Computed values

| Formula | Symmetry | Theory | Calculated electronic band gap [eV] |
|---|---|---|---|
| AsTe | Fm-3m, No. 225 | HSE06 | 0.00 |
| WBO4 | I-4, No. 82 | OFR2 | 0.00 |